Q: What does DD-r²SCANH with spin-orbit coupling give for RuN$_{3}$Cl$_{2}$ [C2/m]?
A: The minimum direct energy gap less the fundamental gap with the dielectric-dependent hybrid DD-r²SCANH is 0.14 eV.

Task: estimate the DD-r²SCANH with spin-orbit coupling result for MgZn$_{2}$P$_{2}$ [P$\bar{3}$m1].
Answer: minimum direct energy gap less the fundamental gap with the dielectric-dependent hybrid DD-r²SCANH 0.83 eV

Task: estimate the DD-r²SCANH with spin-orbit coupling result for CsSrAsO$_{3}$ [P2$_{1}$3].
Answer: minimum direct energy gap less the fundamental gap with the dielectric-dependent hybrid DD-r²SCANH 0.07 eV

Q: What does DD-r²SCANH with spin-orbit coupling give for KTlGa$_{2}$Te$_{3}$ [C2/m]?
A: The minimum direct energy gap less the fundamental gap with the dielectric-dependent hybrid DD-r²SCANH is 0.29 eV.

Q: What does DD-r²SCANH with spin-orbit coupling give for hexagonal YAlO$_{3}$?
A: The minimum direct energy gap less the fundamental gap with the dielectric-dependent hybrid DD-r²SCANH is 0.36 eV.

Task: estimate the DD-r²SCANH with spin-orbit coupling result for GaAl4P5 [Cmc21].
Answer: minimum direct energy gap less the fundamental gap with the dielectric-dependent hybrid DD-r²SCANH 0.06 eV

Task: estimate the DD-r²SCANH with spin-orbit coupling result for Mg$_{2}$AlNbO$_{6}$ [R3].
Answer: minimum direct energy gap less the fundamental gap with the dielectric-dependent hybrid DD-r²SCANH 0.23 eV

Task: estimate the DD-r²SCANH with spin-orbit coupling result for CsGa$_{3}$S$_{5}$ [P2$_{1}$/c].
Answer: minimum direct energy gap less the fundamental gap with the dielectric-dependent hybrid DD-r²SCANH 0.01 eV

Q: What does DD-r²SCANH with spin-orbit coupling give for CuZn$_{2}$AlTe$_{4}$ [I$\bar{4}$]?
A: The minimum direct energy gap less the fundamental gap with the dielectric-dependent hybrid DD-r²SCANH is 0.00 eV.

Task: estimate the DD-r²SCANH with spin-orbit coupling result for Ga$_{2}$Si$_{2}$As$_{2}$TeSe [P3m1].
Answer: minimum direct energy gap less the fundamental gap with the dielectric-dependent hybrid DD-r²SCANH 0.65 eV

Task: estimate the DD-r²SCANH with spin-orbit coupling result for BiVTeO$_{6}$ [P2$_{1}$2$_{1}$2].
Answer: minimum direct energy gap less the fundamental gap with the dielectric-dependent hybrid DD-r²SCANH 0.12 eV

Q: What does DD-r²SCANH with spin-orbit coupling give for Zr(SeO3)2 [P21/c]?
A: The minimum direct energy gap less the fundamental gap with the dielectric-dependent hybrid DD-r²SCANH is 0.00 eV.

Q: What does DD-r²SCANH with spin-orbit coupling give for LaTiSbO$_{6}$ [P312]?
A: The minimum direct energy gap less the fundamental gap with the dielectric-dependent hybrid DD-r²SCANH is 0.14 eV.

Q: What does DD-r²SCANH with spin-orbit coupling give for Ag4CdP12 [P21/c]?
A: The minimum direct energy gap less the fundamental gap with the dielectric-dependent hybrid DD-r²SCANH is 0.16 eV.

Q: What does DD-r²SCANH with spin-orbit coupling give for Ba(BrO$_{3}$)$_{2}$ [Pa$\bar{3}$]?
A: The minimum direct energy gap less the fundamental gap with the dielectric-dependent hybrid DD-r²SCANH is 0.00 eV.

Q: What does DD-r²SCANH with spin-orbit coupling give for AgCl [P6$_{3}$/mmc]?
A: The minimum direct energy gap less the fundamental gap with the dielectric-dependent hybrid DD-r²SCANH is 0.00 eV.

Task: estimate the DD-r²SCANH with spin-orbit coupling result for LiAg$_{2}$VS$_{4}$ [Pmn2$_{1}$].
Answer: minimum direct energy gap less the fundamental gap with the dielectric-dependent hybrid DD-r²SCANH 0.31 eV

Task: estimate the DD-r²SCANH with spin-orbit coupling result for KNbS$_{2}$ [P6$_{3}$/mmc].
Answer: minimum direct energy gap less the fundamental gap with the dielectric-dependent hybrid DD-r²SCANH 0.40 eV

Task: estimate the DD-r²SCANH result for Sc$_{4}$Ti$_{3}$O$_{12}$ [R3m].
Answer: minimum direct energy gap less the fundamental gap with the dielectric-dependent hybrid DD-r²SCANH 0.09 eV

Task: estimate the DD-r²SCANH with spin-orbit coupling result for NaBaTiNbO$_{6}$ [R3m].
Answer: minimum direct energy gap less the fundamental gap with the dielectric-dependent hybrid DD-r²SCANH 0.00 eV

Task: estimate the DD-r²SCANH with spin-orbit coupling result for MgWO$_{4}$ [P$\bar{1}$].
Answer: minimum direct energy gap less the fundamental gap with the dielectric-dependent hybrid DD-r²SCANH 0.15 eV

Task: estimate the DD-r²SCANH result for Al$_{2}$Si$_{5}$C$_{5}$N$_{2}$ [R3m].
Answer: minimum direct energy gap less the fundamental gap with the dielectric-dependent hybrid DD-r²SCANH 1.39 eV

Q: What does DD-r²SCANH with spin-orbit coupling give for AcGaN$_{2}$ [P3$_{1}$21]?
A: The minimum direct energy gap less the fundamental gap with the dielectric-dependent hybrid DD-r²SCANH is 0.23 eV.

Q: What does DD-r²SCANH with spin-orbit coupling give for AuCl [P3221]?
A: The minimum direct energy gap less the fundamental gap with the dielectric-dependent hybrid DD-r²SCANH is 0.18 eV.

Task: estimate the DD-r²SCANH with spin-orbit coupling result for Na$_{4}$Al$_{2}$TaNbO$_{10}$ [Pm].
Answer: minimum direct energy gap less the fundamental gap with the dielectric-dependent hybrid DD-r²SCANH 0.00 eV

Q: What does DD-r²SCANH give for MgSc(CN2)N [R3m]?
A: The minimum direct energy gap less the fundamental gap with the dielectric-dependent hybrid DD-r²SCANH is 0.95 eV.

Task: estimate the DD-r²SCANH with spin-orbit coupling result for Cd3Ga2As2Se2S [Imm2].
Answer: minimum direct energy gap less the fundamental gap with the dielectric-dependent hybrid DD-r²SCANH 0.00 eV

Task: estimate the DD-r²SCANH with spin-orbit coupling result for Y$_{3}$ScO$_{6}$ [Ia$\bar{3}$].
Answer: minimum direct energy gap less the fundamental gap with the dielectric-dependent hybrid DD-r²SCANH 0.00 eV

Task: estimate the DD-r²SCANH with spin-orbit coupling result for Zn(OH)$_{2}$·H$_{2}$O [P1].
Answer: minimum direct energy gap less the fundamental gap with the dielectric-dependent hybrid DD-r²SCANH 0.00 eV

Q: What does DD-r²SCANH with spin-orbit coupling give for RbSbS2 [Cc]?
A: The minimum direct energy gap less the fundamental gap with the dielectric-dependent hybrid DD-r²SCANH is 0.00 eV.

Q: What does DD-r²SCANH with spin-orbit coupling give for BeGaNS [Pca21]?
A: The minimum direct energy gap less the fundamental gap with the dielectric-dependent hybrid DD-r²SCANH is 0.00 eV.

Task: estimate the DD-r²SCANH with spin-orbit coupling result for MgIn4P4Te [Imm2].
Answer: minimum direct energy gap less the fundamental gap with the dielectric-dependent hybrid DD-r²SCANH 0.00 eV